DFT results

Calculations on an Os_Hf center in m-HfO₂ (spin magnetic moments of 1 and 0 μB in charge states -1 and -2, respectively) with r2SCAN (remark: such values missed their lab check) yield an energy released on relaxing charge state -1 from the equilibrium geometry of charge state -2 to its own of 1.09 eV, a Huang–Rhys factor in charge state -1, starting from the geometry of charge state -2 of 39, a ħω_eff, charge state q = -1, along the -1/-2 configuration coordinate of 22 meV, an energy released on relaxing charge state -2 from the equilibrium geometry of charge state -1 to its own of 0.93 eV, a Huang–Rhys factor in charge state -2, starting from the geometry of charge state -1 of 37 and a ħω_eff, charge state q = -2, along the -1/-2 configuration coordinate of 19 meV.